We ran rev-vdW-DF2 on InCl3 adsorbed on the clean Ru(0001) surface (coverage 0.99 per nm², reacted: split into InCl (on Ru) and 2 × Cl (on Ru), 2 In-Cl bonds opened) and found that its shortest interfacial In-Ru bond, adsorbate In to substrate Ru is 2.74 angstrom.